Simulation summary

Within r2SCAN meta-GGA, Rb2Te5 (C2/m) is found to have a volume of 40.3 Å³ per atom.

CdHg2S2Se4Zn3 (P1) was studied in DFT (PBEsol) (remark: doubtful: it relaxed to a cell whose proportions differ from the given one's by over 8%), where its volume equals 24.1 Å³ per atom.

Within r2SCAN meta-GGA, Be2CdSe3 (Cc) is found to have a volume of 20.5 Å³ per atom.

Cs2Ga2OP2 (C2/m) was studied in SevenNet-l3i5 (machine-learned potential), where its volume equals 26.7 Å³ per atom.